Computed values

HSE06 run on orthorhombic HgO finished: calculated VBM–CBM gap = 2.4 eV; vs lab value: band gap 2.19 eV (photoconductivity)
r²SCAN+rVV10 run on NiSe2 (space group P-1) finished: total magnetic moment per atom = 0.0 μB per atom